Q: What does DD-PBE0 give for N on O's site in amorphous In-Ga-Zn oxide (In:Ga:Zn = 5:1:3) (at an O site originally bonded to Zn at 1.91 Å, Zn at 1.99 Å, In at 2.25 Å, Fermi level at the conduction band minimum, against ½N2 and ½O2) (remark: a learned potential made the glass; not checked against measurements, and a related check on crystals missed; a single hole may be bound too weakly; one site in one model)?
A: The ΔE_f (charge 0) is 4.68 eV.

Q: What does rev-vdW-DF2 give for SiHCH3 on Ni/Si-terminated NiSi(111) (remark: this method missed its lab check)?
A: The formation energy relative to CH4(g), SiH4(g) and H2(g) is -0.58 eV.

Task: estimate the r2SCAN+rVV10//rev-vdW-DF2 result for the Mo(C6H6)(CO)2/Mo(110) adsorption system (remark: the same calculation in rev-vdW-DF2 missed its lab check).
Answer: reaction energy to form it from solid molybdenum and gaseous CH4, H2O and H2 6.92 eV

Q: What does rev-vdW-DF2 give for Al(Me-amd) adsorbed on Ni(111) (Me-amd: N,N'-dimethylacetamidinate) (remark: this method missed its lab check)?
A: The reaction energy to form it from solid aluminum and gaseous CH4, NH3 and H2 is 1.72 eV.

Task: estimate the r2SCAN+rVV10//rev-vdW-DF2 result for CH2CNC adsorbed on Ir(111) (remark: the same calculation in rev-vdW-DF2 missed its lab check).
Answer: formation energy relative to CH4(g), NH3(g) and H2(g) 4.45 eV

Task: estimate the optB88-vdW//rev-vdW-DF2 result for ring-C6 adsorbed on Si-terminated tetragonal MoSi2(112) (ring-C6: a ring of bare carbon atoms) (remark: the same calculation in rev-vdW-DF2 missed its lab check; a pose that displaces a surface atom is lower).
Answer: formation energy (reference species: CH4(g), H2(g)) 11.93 eV

Q: What does DD-PBE0 give for F_O in amorphous In-Zn oxide (In:Zn = 1:1) (at an O site originally bonded to Zn at 1.95 Å, In at 2.05 Å, In at 2.11 Å, Fermi level at the conduction band minimum, against ½F2 and ½O2) (remark: a learned potential made the glass; not checked against measurements; one site in one model; the ion has left its site, so it's more like an interstitial near a neutral vacancy)?
A: The ΔE_f (charge -1) is 0.19 eV.

Task: estimate the optB88-vdW//rev-vdW-DF2 result for CH3CC on the Sc/Si-terminated ScSi(010) surface (c < a < b setting) (remark: the same calculation in rev-vdW-DF2 missed its lab check).
Answer: formation energy (reference species: CH4(g), H2(g)) 3.34 eV